Pt5LiAg2 (I4/mmm), +1.5% (001) biaxial strain / r²SCAN / average volume per atom 15 A^3/atom
NaAu3HfTe4 (P-43m), +1.2% (001) biaxial strain / PET-MAD-S 1.6+D3(BJ) (machine-learned potential) / average volume per atom 30 A^3/atom